Se8SnV3 (space group No. 164) was studied in r²SCAN+D3(BJ), where its net magnetization equals 0.27 Bohr magnetons per atom.
Within r2SCAN, the (111) BRh6Sc2 surface (space group No. 225) (18.3 Å slab) is found to have an average nearest-neighbor distance of 2.216 angstrom, a film thickness measured between the outermost atomic centers of 16.07 angstrom and a shortest nearest-neighbor distance of 2.033 angstrom.
Within B1WC, Cu3O8P2 (space group No. 146) (remark: not the ground state; doubtful) is found to have a calculated width of the largest electronic gap close to EF of 2.581 eV.
Within r2SCAN, Al4Co5Ti (space group No. 123) (remark: doubtful) is found to have a minimum optical phonon frequency ω_min at the Γ point (imaginary modes negative) of 103.7 cm⁻¹.
Al3GaIn2N6 (space group No. 6) was studied in PET-MAD-S 1.6+D3(BJ) (machine-learned potential), where its formation enthalpy equals -0.96 eV per atom.
Within SevenNet-0 (machine-learned potential), V(Na)^0 in AsGaNa (space group No. 12) (supercell size: 36 atoms, reference: pure elements) is found to have a defect formation energy of 1.00 eV.
A sheet of V2Sn2S3Se5 (space group Cm) (1 layer) was studied in PET-OMat-S (machine-learned potential) (remark: doubtful: it includes the strain energy of another functional's geometry), where its formation enthalpy equals -0.52 eV per atom.
Within r2SCAN, the (101) surface of Ba2Zn (space group I4/mcm) (13.7 Å film) is found to have a near-Fermi-level density of states (DOS, window half-width ≈ 0.2 eV) of 1.196 states/eV per atom.
Within PBEsol, the (001) surface of Ca2BN2Cl (space group Pnma) (13.4 Å film) is found to have a conduction band minimum below the vacuum level of 2.75 eV.
Within CHGNet 0.3.0 (machine-learned potential), BaCoO3 (space group No. 63) (remark: without LO-TO splitting) is found to have a highest phonon wavenumber at q = 0 (without LO–TO splitting) of 545 cm⁻¹.
V(Ta)^0 (site 1 of 2) in NbRh2Ta5 (space group No. 115) (supercell size: 32 atoms, reference: pure elements) was studied in PBEsol, where its defect formation energy equals 3.38 eV.
Within HSEsol, the (100) MnSn2Te4 surface (space group No. 12) (13.5 Å slab) is found to have a net magnetization of 0.62 Bohr magnetons per atom.
CrNi5Zn4 (space group No. 123) was studied in HSEsol, where its calculated band gap equals 0.00 eV.
the (11-20) Ba2H3I surface (space group No. 164) (6.7 Å slab) was studied in HSE06, where its ionisation energy equals 4.36 eV.
Within r2SCAN, a neutral Se interstitial in Y6GeP2Se3 (space group P-1) (36-atom cell, from the pure elements) is found to have a defect formation energy of 2.43 eV.
Hf substituting for Mg in MgGeP2 (space group I-42d) (1 in 8) was studied in CAM-B3LYP (remark: doubtful: the run may have ended in a false, metastable or unconverged electronic or spin state), where its calculated width of the largest electronic gap close to EF equals 1.661 eV, its calculated energy separation between the highest filled and lowest empty states equals 0.000 eV, its total spin magnetic moment of the cell equals 0.250 μB and its largest single-site spin moment (m_max) equals 0.104 μB. Experiment gives undoped MgGeP2 (sphalerite, F-43m) a band gap of 2.0 eV.
Within PET-OMat-S (machine-learned potential), As5Ba2P (space group No. 8) is found to have a S-wave velocity of the polycrystalline material of 1.922 km/s and an elastic Debye temperature θD of 208.6 K.
Within HSEsol, Ca6Mg2N (space group No. 225) is found to have a near-Fermi-level density of states (DOS, window half-width ≈ 0.4 eV) of 0.639 states/eV per atom.
YHf2Zr3N6 (space group C2/m) was studied in r²SCAN+D3(BJ), where its near-Fermi-level density of states (DOS, window half-width ≈ 0.4 eV) equals 0.289 states/eV per atom.
the (10-10) Al3CoNi2Zr3 surface (space group No. 189) (11.7 Å slab) was studied in r2SCAN, where its calculated band gap equals 0.00 eV.
The (100) surface of MnCoZn2 (space group I4/mmm) (5.5 Å film) was studied in PBEsol+DMFT, where its maximum PM-phase persistent d-shell moment equals 3.622 μB and its maximum equal-time d-shell moment equals 3.722 μB.
Within PBEsol, As(Te)^0 in As3PSc8Te3 (space group No. 166) (periodic cell with 30 atoms) is found to have a near-Fermi-level density of states (DOS, window half-width ≈ 0.4 eV) of 0.546 states/eV per atom.
Within r2SCAN, Ge3Ru4Ti (space group No. 47) is found to have a formation enthalpy of -0.44 eV per atom.
Within HSE06, Al(Ga) (13-fold site) in BaGa4Pd2Pt (space group No. 166) (site fraction 1/16) is found to have a substitutional energy of -0.62 eV.